* Cu$_2$MnGeSe$_4$ (space group I$\bar{4}$2m): r2SCAN distance between the nearest copper and selenium atoms 2.40 Å, distance between the nearest germanium and selenium atoms 2.41 Å, distance between the nearest manganese and selenium atoms 2.55 Å
* BaCaAu$_4$Sn$_2$ (space group R$\bar{3}$m): r2SCAN distance between the nearest calcium and gold atoms 2.89 Å, distance between the nearest gold and tin atoms 2.94 Å, distance between the nearest barium and gold atoms 3.38 Å
* Ti4InPN2 (space group P-6m2): r2SCAN distance between the nearest titanium and nitrogen atoms 2.09 Å, distance between the nearest titanium and phosphorus atoms 2.47 Å, distance between the nearest titanium and indium atoms 2.98 Å
* TaNbB (space group Cmcm): r2SCAN B–B nearest-neighbor distance 1.89 Å, distance between the nearest niobium and boron atoms 2.43 Å, distance between the nearest tantalum and boron atoms 2.57 Å
* NbV5Ru4 (space group P4/mmm): r2SCAN distance between the nearest vanadium and ruthenium atoms 2.59 Å, distance between the nearest niobium and vanadium atoms 2.68 Å
* Sr2CuZn5 (space group Cmcm): r2SCAN Zn–Zn nearest-neighbor distance 2.51 Å, distance between the nearest copper and zinc atoms 2.56 Å, distance between the nearest strontium and zinc atoms 3.19 Å
* Gd$_2$CoZnAs$_2$O$_2$ (space group P$\bar{4}$m2): r2SCAN distance between the nearest gadolinium and oxygen atoms 2.27 Å, distance between the nearest cobalt and arsenic atoms 2.49 Å, distance between the nearest zinc and arsenic atoms 2.49 Å
* Pb$_2$PuCl$_8$ (space group C2/m): r²SCAN+rVV10 distance between the nearest plutonium and chlorine atoms 2.54 Å, distance between the nearest lead and chlorine atoms 2.76 Å
* Fe3(PO4)4 (space group P21/c): r²SCAN+U distance between the nearest phosphorus and oxygen atoms 1.52 Å, distance between the nearest iron and oxygen atoms 1.87 Å
* ScMgCu2Ga2 (space group P-3m1): r2SCAN distance between the nearest copper and gallium atoms 2.45 Å, distance between the nearest scandium and gallium atoms 2.86 Å, distance between the nearest magnesium and copper atoms 2.92 Å
* LaTaRu (space group P4/nmm): r2SCAN distance between the nearest tantalum and ruthenium atoms 2.58 Å, distance between the nearest lanthanum and ruthenium atoms 3.05 Å
* CoAl$_2$ (space group Fd$\bar{3}$m): r2SCAN distance between the nearest cobalt and aluminum atoms 2.40 Å